First-principles data

At the rev-vdW-DF2 level, the band of the bend of OH bonded to Si (mixed with the Si-O stretch of OH bonded to Si; motion of the slab's own bonds; 5 modes per cell) at the reacting site after the step O-HfCl3* + Me2NNH2 → O-HfCl2(NHNMe2)* + HCl (earlier: HfCl4 binds at O-H and loses Cl as HCl) on α-cristobalite SiO2(101) with 4.9 single silanols per nm² (1.6 nm² cell) (remark: such values missed their lab check in r2SCAN+rVV10; the product may have lower forms) shows an ω_harm (intensity-weighted mean) of 845 cm^-1.